Computed values

compound & case & theory & remark & result \\
\hline
amorphous GaZnO_x (Ga/Zn = 5/1) & Ga atom (bonded to 4 O; 3.08 Å from the defect) at an O vacancy (charge 0; the missing O was bonded to 3 Ga; nearest metals Ga at 1.2 Å, Ga at 1.7 Å, Ga at 2.6 Å, Ga at 3.1 Å and Ga at 3.1 Å) & LAK on r2SCAN geometries & such values missed their lab check; a learned potential made the glass; includes a lasting rearrangement of the glass & quadrupole interaction constant C_Q of the ⁷¹Ga nucleus -12.9 MHz \\
amorphous GaZnO_x (Ga/Zn = 2/1) & Ga atom (bonded to 4 O; 3.34 Å from the defect) at interstitial H (charge +1; as a hydroxyl; nearest metals Ga at 2.4 Å, Ga at 2.4 Å, Ga at 2.6 Å, Ga at 2.9 Å and Ga at 2.9 Å) & DFT (r2SCAN) & such values missed their lab check; a learned potential made the glass; includes a lasting rearrangement of the glass & quadrupole interaction constant C_Q of the ⁷¹Ga nucleus -17.4 MHz; asymmetry η$_{Q}$ of the quadrupole coupling tensor 0.63 \\
a-In–Ga–Zn–O with cation ratio In:Ga:Zn = 1:2:1 & Ga atom (bonded to 4 O; 3.88 Å from the defect) at an O vacancy holding one H (charge +1; as H on metal; the missing O was bonded to 1 In and 2 Ga; nearest metals Ga at 1.8 Å, Ga at 2.2 Å, In at 3.3 Å, In at 3.4 Å and Ga at 3.5 Å) & LAK on r2SCAN geometries & such values missed their lab check; a learned potential made the glass & quadrupole interaction constant C_Q of the ⁷¹Ga nucleus -12.8 MHz \\
a-In–Ga–Zn–O with cation ratio In:Ga:Zn = 1:3:6 & Ga atom (bonded to 4 O at 1.79 to 1.89 Å), quenched structure 6, no defects & DFT (r2SCAN) & such values missed their lab check; a learned potential made the glass & quadrupole interaction constant C_Q of the ⁷¹Ga nucleus 16.4 MHz; asymmetry η$_{Q}$ of the quadrupole coupling tensor 0.77 \\
a-In–Ga–Zn–O with cation ratio In:Ga:Zn = 2:1:1 & Ga atom (bonded to 4 O; 3.89 Å from the defect) at an O vacancy with one H 3.7 Å away (charge -1; as H on metal; the missing O was bonded to 1 In, 1 Ga and 1 Zn; the metals nearest to the vacant site are In at 2.2 Å, In at 2.6 Å, Ga at 3.3 Å, Zn at 3.6 Å and Ga at 3.8 Å) & HSE06 on r2SCAN geometries & such values missed their lab check; a learned potential made the glass; it may ionize in a larger cell; metals trap two of the electrons, and in HSE06 such forms are almost never as stable as charge +1; includes a lasting rearrangement of the glass & quadrupole interaction constant C_Q of the ⁷¹Ga nucleus -20.3 MHz \\
amorphous In-Ga oxide (In:Ga = 2:1) & Ga atom (bonded to 5 O at 1.90 to 2.10 Å), defect-free, quenched sample 5 & DFT (r2SCAN) & such values missed their lab check; a learned potential made the glass & quadrupole interaction constant C_Q of the ⁷¹Ga nucleus 10.7 MHz; asymmetry η$_{Q}$ of the quadrupole coupling tensor 0.72 \\
amorphous GaZnO_x (Ga/Zn = 1/2) & Ga atom (bonded to 5 O at 1.87 to 2.15 Å), quenched structure 5, no defects & HSE06 on r2SCAN geometries & such values missed their lab check; a learned potential made the glass & quadrupole interaction constant C_Q of the ⁷¹Ga nucleus 15.9 MHz \\
amorphous InGaO_x (In/Ga = 1/5) & Ga atom (bonded to 4 O at 1.80 to 1.93 Å), quenched structure 4, no defects & HSE06 on r2SCAN geometries & such values missed their lab check; a learned potential made the glass & quadrupole interaction constant C_Q of the ⁷¹Ga nucleus 34.7 MHz \\
a-In–Ga–Zn–O with cation ratio In:Ga:Zn = 2:1:2 & Ga atom (bonded to 5 O; to 4 O without the defect; 2.77 Å from the defect) at an O vacancy holding one H (charge +1; as H on metal; the missing O was bonded to 2 Ga and 1 Zn; nearest metals Ga at 1.7 Å, Zn at 2.1 Å, Ga at 2.8 Å, Zn at 2.9 Å and In at 3.4 Å) & HSE06 on r2SCAN geometries & such values missed their lab check; a learned potential made the glass; includes a lasting rearrangement of the glass; the sign means little, as η is near 1 & quadrupole interaction constant C_Q of the ⁷¹Ga nucleus -23.1 MHz \\
Ga$_{2}$O$_{3}$ with an amorphous structure & Ga atom (bonded to 5 O at 1.91 to 2.03 Å), quenched structure 6, no defects & DFT (r2SCAN) & such values missed their lab check; a learned potential made the glass & quadrupole interaction constant C_Q of the ⁷¹Ga nucleus 16.2 MHz; asymmetry η$_{Q}$ of the quadrupole coupling tensor 0.69 \\
a-In–Ga–Zn–O with cation ratio In:Ga:Zn = 2:3:1 & Ga atom (bonded to 4 O; 2.55 Å from the defect) at interstitial H (charge -1; as a hydroxyl; nearest metals Zn at 2.3 Å, Zn at 2.4 Å, Ga at 2.5 Å, Ga at 2.6 Å and Zn at 2.7 Å) & LAK on r2SCAN geometries & such values missed their lab check; a learned potential made the glass; metals trap two of the electrons, and in HSE06 such forms are almost never as stable as charge +1; the sign means little, as η is near 1 & quadrupole interaction constant C_Q of the ⁷¹Ga nucleus 21.7 MHz \\
a-In–Ga–Zn–O with cation ratio In:Ga:Zn = 3:2:1 & Ga atom (bonded to 4 O; 3.49 Å from the defect) at an O vacancy (charge +2; the missing O was bonded to 1 In and 2 Ga; nearest metals Ga at 1.9 Å, Ga at 2.1 Å, In at 2.1 Å, In at 3.3 Å and Ga at 3.5 Å) & DFT (r2SCAN) & such values missed their lab check; a learned potential made the glass; includes a lasting rearrangement of the glass & quadrupole interaction constant C_Q of the ⁷¹Ga nucleus -29.5 MHz; asymmetry η$_{Q}$ of the quadrupole coupling tensor 0.52 \\